Q: What does HSE give for La2Sr2O2Te3 (C2/m)?
A: The computed smallest valence-to-conduction band gap at the same k-point is 2.127 eV, the GH is 16.42 GPa, the Hill Young's modulus EH is 42.91 GPa, the Hill-averaged Poisson ratio is 0.306, the vL (polycrystal) is 3.308 km s⁻¹ and the aggregate shear-wave velocity VS is 1.747 km s⁻¹.

Q: What does GGA-PBEsol give for Hf2N2Te (Immm) (remark: doubtful: two programs disagree under PBEsol)?
A: The computed smallest valence-to-conduction band gap at the same k-point is 0.695 eV.

Task: estimate the HSE result for Al2In2N3P (C2).
Answer: computed smallest valence-to-conduction band gap at the same k-point 1.350 eV

Experiment gives unstrained HgS (α (cinnabar, hexagonal), P3121) a band gap of 2.0 eV.
Task: estimate the evGW0@r2SCAN result for cinnabar (HgS) (P3221) (+1.5% uniaxial strain along [0001], other dimensions held).
Answer: computed smallest valence-to-conduction band gap at the same k-point 2.612 eV

Q: What does GW (G0W0 from HSE06) give for GaCuMg2Se4 (I-42m)?
A: The computed smallest valence-to-conduction band gap at the same k-point is 2.452 eV.

Task: estimate the GW (G0W0 from r2SCAN) result for AuBO2 (Cc).
Answer: computed smallest valence-to-conduction band gap at the same k-point 2.809 eV

Task: estimate the HSE result for ZnMgNa2STe2 (Cm).
Answer: computed smallest valence-to-conduction band gap at the same k-point 2.809 eV

Q: What does TPSSh give for Ge6SSe4Te (P3m1) (remark: doubtful)?
A: The computed smallest valence-to-conduction band gap at the same k-point is 0.613 eV.

Task: estimate the r²SCAN result for Al7PAs5Sb (R3m).
Answer: computed smallest valence-to-conduction band gap at the same k-point 1.228 eV

Task: estimate the HSE result for ZrGeO4 (I41/a).
Answer: computed smallest valence-to-conduction band gap at the same k-point 5.928 eV

Task: estimate the HSE result for Sc3AlN4 (Pm-3m) (-2.25% uniaxial strain along [001]).
Answer: computed smallest valence-to-conduction band gap at the same k-point 1.341 eV, energy relative to the unstrained structure 6.778 meV per atom and longitudinal stress in uniaxial tension (+) or compression (−) -9.200 GPa

Q: What does HSE give for AgAu2PS4 (I-42m)?
A: The computed smallest valence-to-conduction band gap at the same k-point is 1.312 eV.

Task: estimate the mBJ result for SiGe (R-3m) (+2% biaxial strain in the (11-20) plane).
Answer: computed smallest valence-to-conduction band gap at the same k-point 1.140 eV

Q: What does r²SCAN give for MoV2O8 (Cmm2) (-1.5% uniaxial strain along [010])?
A: The computed smallest valence-to-conduction band gap at the same k-point is 1.730 eV.

Task: estimate the rSCAN result for CO2 (P42/mnm) (at 4 GPa).
Answer: computed smallest valence-to-conduction band gap at the same k-point 7.893 eV

Q: What does HSE give for CuPN2 (I-42d) (+1.5% uniaxial strain along [110])?
A: The computed smallest valence-to-conduction band gap at the same k-point is 3.692 eV.